* BiBrS (P3m1): rVV10 lowest optical-branch frequency at the BZ center (negative for an imaginary mode) 72.50 cm-1
* orthorhombic Br$_3$CsSn (Pnma): hybrid DFT (HSE06) lowest optical-branch frequency at the BZ center (negative for an imaginary mode) -48.32 cm-1
* intermetallic TaNbCo$_3$Cu (R3m), under biaxial strain of -1.5% in the (0001) plane: DFT-PBEsol lowest optical-branch frequency at the BZ center (negative for an imaginary mode) -85.62 cm-1
* GeNb$_2$SiTa$_2$ (P4mm): DFT-PBEsol lowest optical-branch frequency at the BZ center (negative for an imaginary mode) 80.21 cm-1
* WC-type NNb: DFT-PBEsol lowest optical-branch frequency at the BZ center (negative for an imaginary mode) 524.0 cm-1
* intermetallic Ti$_3$Mo$_2$Rh (P4/mmm): PET-OMat-S (machine-learned potential) lowest optical-branch frequency at the BZ center (negative for an imaginary mode) 72.12 cm-1
* ordered AlSb$_{0.5}$As$_{0.5}$ (P4/mmm), ε_[110] = -1.2%, uniaxial: DFT-PBEsol (remark: doubtful) lowest optical-branch frequency at the BZ center (negative for an imaginary mode) -57.19 cm-1
* AuGaTe$_2$ (gold gallium telluride) (I$\bar{4}$2d), in the unit cell of AgGaTe$_2$: PET-OMat-S (machine-learned potential) lowest optical-branch frequency at the BZ center (negative for an imaginary mode) 19.00 cm-1
* intermetallic SrLa$_2$Hg$_3$ (P4/mmm), sheared by +3% between the [100] and [001] axes: PET-MAD-S 1.6 (machine-learned potential) lowest optical-branch frequency at the BZ center (negative for an imaginary mode) 38.11 cm-1
* CuAsSe (P-3m1): PET-OMat-S (machine-learned potential) lowest optical-branch frequency at the BZ center (negative for an imaginary mode) 41.93 cm-1
* D022 Pt$_3$V (I4/mmm): hybrid DFT (HSE06) lowest optical-branch frequency at the BZ center (negative for an imaginary mode) 88.48 cm-1
* intermetallic ScPt$_3$Al$_2$ (P4/mmm): DFT-PBEsol lowest optical-branch frequency at the BZ center (negative for an imaginary mode) 63.25 cm-1
* NiAs-type PdTe, under biaxial strain of -1.2% in the (10$\bar{1}$0) plane: PET-MAD-S 1.6 (machine-learned potential) lowest optical-branch frequency at the BZ center (negative for an imaginary mode) 55.52 cm-1
* MgHf$_3$As$_4$ (magnesium hafnium arsenide) (Pm$\bar{3}$m): hybrid DFT (HSE06) lowest optical-branch frequency at the BZ center (negative for an imaginary mode) 43.55 cm-1
* Mg$_2$CuGaSe$_4$ (magnesium copper gallium selenide) (I$\bar{4}$2m), ε_[110] = +1.6%, uniaxial: DFT-PBEsol lowest optical-branch frequency at the BZ center (negative for an imaginary mode) 61.94 cm-1
* AlAsGa$_2$P$_2$ (P$\bar{3}$m1): hybrid DFT (HSE06) lowest optical-branch frequency at the BZ center (negative for an imaginary mode) 62.70 cm-1
* alpha-PdTi, (100) biaxial strain, ε$_∥$ = +2.4%, ε$_⊥$ = 0: DFT-PBEsol lowest optical-branch frequency at the BZ center (negative for an imaginary mode) 71.97 cm-1
* ordered Ge$_{0.5}$Sn$_{2.5}$C (R3m): PET-MAD-S 1.6 (machine-learned potential) lowest optical-branch frequency at the BZ center (negative for an imaginary mode) 13.63 cm-1
* Cd$_2$S$_3$TeZn$_2$ (P3m1), in the unit cell of Mg$_2$Zn$_2$S$_3$Te: MACE-MPA-0 (machine-learned potential) lowest optical-branch frequency at the BZ center (negative for an imaginary mode) 16.81 cm-1
* MgCa$_2$F$_6$ (magnesium calcium fluoride) (P$\bar{3}$1m), ε_[0001] = +3%, uniaxial: DFT-PBEsol lowest optical-branch frequency at the BZ center (negative for an imaginary mode) -52.37 cm-1, orientationally averaged electronic relative permittivity ε$_r$,∞ 2.173, static refractive index n(0) averaged over directions 1.474, signed birefringence (n$_ε$ − n$_ω$) -0.041
* MgVO$_3$ (magnesium vanadium oxide) (Cmcm), under biaxial strain of -0.8% in the (100) plane: DFT (r2SCAN) lowest optical-branch frequency at the BZ center (negative for an imaginary mode) 85.01 cm-1
* intermetallic BaPdCdGa (R3m), ε_[0001] = +2%, uniaxial: DFT-PBEsol lowest optical-branch frequency at the BZ center (negative for an imaginary mode) 62.49 cm-1
* S$_5$SeW$_2$Zr (Cm), (001) biaxial strain, ε$_∥$ = +2.25%, ε$_⊥$ = 0: rVV10 lowest optical-branch frequency at the BZ center (negative for an imaginary mode) 53.72 cm-1
* Al$_2$Mg$_2$S$_2$Se$_3$ (P$\bar{3}$m1), ε_[1$\bar{1}$00] = -4.5%, uniaxial: rVV10 lowest optical-branch frequency at the BZ center (negative for an imaginary mode) 35.88 cm-1